InGaZnO4 (space group P2/m), Li on Zn's site, Ga and Zn ordered in rows, charge +1, spin 1, about C1 symmetry, nucleus: O with 1 Li at 1.95 Å and 3 In at 2.14 to 2.16 Å, 2.83 Å from the atom with the most spin
functional: hybrid DFT (HSE06)
¹⁷O HFC principal value Aii (lowest in magnitude): 1.38 MHz
¹⁷O principal hyperfine coupling constant (middle by magnitude): -6.18 MHz
largest-magnitude principal value of the ¹⁷O hyperfine tensor: -11.1 MHz
core contribution to the ¹⁷O Fermi contact term: 5.52 MHz

monoclinic HfO2, H-N pair (H_i–N_i), charge -1, spin 1/2, about C1 symmetry, nucleus: O with 1 N at 2.06 Å, 3 Hf at 2.09 to 2.15 Å and 1 H at 2.26 Å, 2.06 Å from the atom with the most spin
functional: hybrid DFT (HSE06)
remark: this charge is never the stable one
¹⁷O HFC principal value Aii (lowest in magnitude): 0.17 MHz
¹⁷O principal hyperfine coupling constant (middle by magnitude): 0.54 MHz
largest-magnitude principal value of the ¹⁷O hyperfine tensor: -174 MHz
core contribution to the ¹⁷O Fermi contact term: 50.4 MHz

4H-SiC, C-vacancy pair (C_Si–Va_Si), 4H polytype, charge -1, Cs symmetry, local vibrational mode: the 2nd highest of 3, in a phonon gap
functional: DFT (r2SCAN)
remark: its lab check passed, but had no case like this; the ground state's spin is unsure
harmonic isotope shift ν(¹³C) − ν(¹²C) for substitution of the defect C atom: -4.3 1/cm
Δω_harm (¹²C→¹³C, one C at 1.68 Å from defect C): -11.9 1/cm

bare Ru(0001), reaction Ru(EtCp)(dmpd) → C14H19Ru* + H* (by C-H scission; Ru(EtCp)(dmpd) = (2,4-dimethylpentadienyl)(ethylcyclopentadienyl)ruthenium) at a full inhibitor layer of butanal (bound by butanal → C4H7O* + ½ H2; 3.8 per nm²), less one molecule per cell,, 1.57 nm² cell
functional: r2SCAN+rVV10
remark: not checked against measurements
apparent barrier (transition state vs. separated reactants): -0.17 eV
activation energy Ea referenced to the adsorbed state: 0.59 eV
shift of the transition-state energy by the inhibitor, inhibited less uninhibited surface, each at its best site: 1.48 eV
energy of the adsorbed products relative to the separated reactants: -0.98 eV